When NaIO3 (1 0 0) (space group Pnma, no. 62) (6.4-Å-thick slab) is calculated with r²SCAN+rVV10, the E_vac − E_VBM is 7.3 eV.

When the (001) surface of MgB2C2 (space group Pnnm) (5.5 Å film) is calculated with HSE, the E_vac − E_VBM is 5.5 eV.

We ran HISS on a two-dimensional crystal of TiSn2S2Se4 (space group C2/m, no. 12) (1L) and found that its E_vac − E_VBM is 6.5 eV.

We ran r²SCAN+rVV10 on the (001) surface of InCrO3 (space group Pnma) (7.7 Å film) (remark: not the ground state) and found that its E_vac − E_VBM is 5.2 eV.

When Cd2SnSiAs4 (1 0 0) (space group I-4, no. 82) (6.0-Å-thick slab) is calculated with HSE, the E_vac − E_VBM is 4.9 eV.

When a (001)-oriented slab of Y2O3 (film thickness ~13 Å) is calculated with GGA-PBEsol, the E_vac − E_VBM is 4.0 eV.

We ran GGA-PBEsol on a N-on-O substitution in a sheet of NiO2 (1 out of 24) (remark: doubtful) and found that its E_vac − E_VBM is 7.9 eV.

We ran r²SCAN on LuCoH3 (1 0 0) (space group Cmcm, no. 63) (7.1-Å-thick slab) and found that its E_vac − E_VBM is 3.3 eV.

We ran r²SCAN on RbC (0 1 0) (space group Pnma, no. 62) (9.4-Å-thick slab) and found that its E_vac − E_VBM is 3.0 eV.

When CaTlSbCl6 (11-20) (space group P312, no. 149) (3.5-Å-thick slab) is calculated with GGA-PBEsol, the E_vac − E_VBM is 6.6 eV.

We ran r²SCAN on a (010)-oriented slab of Tl4InI5 (film thickness ~10 Å) and found that its E_vac − E_VBM is 5.1 eV.

We ran r²SCAN+rVV10 on the (11-20) surface of β-SrCN2 (space group R-3m) (5.9 Å film) and found that its E_vac − E_VBM is 3.7 eV.

When RbBiF6 (11-20) (space group R-3, no. 148) (11.7-Å-thick slab) is calculated with r²SCAN, the E_vac − E_VBM is 10.2 eV.

We ran PBEsol+D3 on BaCdOS (11-20) (space group P6_3mc, no. 186) (8.3-Å-thick slab) and found that its E_vac − E_VBM is 4.2 eV.

We ran HSE06+D3 on a two-dimensional crystal of ScSCl (space group Pmmn, no. 59) (3-layer stack) and found that its E_vac − E_VBM is 7.4 eV.

When BeCd3S4 (1 0 0) (space group I-42m, no. 121) (11.2-Å-thick slab) is calculated with r²SCAN+rVV10, the E_vac − E_VBM is 6.4 eV.

We ran HSEsol on a (100)-oriented slab of RbCaSb (thickness ~11 Å, Mg replacing the outermost Ca atoms) and found that its E_vac − E_VBM is 4.1 eV.

We ran TASK on a two-dimensional crystal of Sn2Pt2SSe7 (space group Cm, no. 8) (1L) (remark: doubtful) and found that its E_vac − E_VBM is 5.9 eV.

We ran GGA-PBEsol on In2SnS (1 1 0) (space group I-42d, no. 122) (4.4-Å-thick slab) and found that its E_vac − E_VBM is 4.8 eV.

We ran GGA-PBEsol on Cu2InAlSe4 (1 0 0) (space group I-42m, no. 121) (11.3-Å-thick slab) and found that its E_vac − E_VBM is 4.7 eV.

When BaTiO3 (0 0 1) (space group C2/m, no. 12) (12.1-Å-thick slab) is calculated with HISS, the E_vac − E_VBM is 7.6 eV.

We ran r²SCAN+D3(BJ) on CaTiF6 (0 0 1) (space group Fm-3m, no. 225) (16.5-Å-thick slab) and found that its E_vac − E_VBM is 9.9 eV.

We ran HSE on Sr2ZrTiO6 (1 0 0) (space group I4/m, no. 87) (5.6-Å-thick slab) and found that its E_vac − E_VBM is 6.4 eV.

When a neutral S antisite on the Mo site in a sheet of ordered W0.5Mo0.5S2 (supercell size: 24 atoms) is calculated with SCAN+rVV10, the E_vac − E_VBM is 5.4 eV.

When a two-dimensional crystal of YHBrI (space group P6_3mc, no. 186) (1L) is calculated with mTASK (remark: doubtful), the E_vac − E_VBM is 6.4 eV.

When InGaSSe (1 0 0) (space group Pmn2_1, no. 31) (11.7-Å-thick slab) is calculated with LDA, the E_vac − E_VBM is 6.0 eV.

We ran r²SCAN on the (001) surface of Lu4Hf3O12 (space group P-1) (12.4 Å film) and found that its E_vac − E_VBM is 6.0 eV.

We ran HSE06+D3 on a sheet of Ca2PbBr6 (space group C2/m) (1 layer) and found that its E_vac − E_VBM is 7.7 eV.

When Li2MgTiO4 (1 0 0) (space group I-4m2, no. 119) (8.1-Å-thick slab) is calculated with HSE, the E_vac − E_VBM is 6.8 eV.

When In3P2As (10-10) (space group P6_3mc, no. 186) (3.6-Å-thick slab) is calculated with HSEsol, the E_vac − E_VBM is 5.6 eV.

We ran GGA-PBEsol on LiLuS2 (1 0 1) (space group I4_1/amd, no. 141) (9.5-Å-thick slab) and found that its E_vac − E_VBM is 5.8 eV.

We ran HSE on the (10-11) surface of Na2ThAs2 (space group P-3m1) (6.9 Å film) and found that its E_vac − E_VBM is 3.3 eV.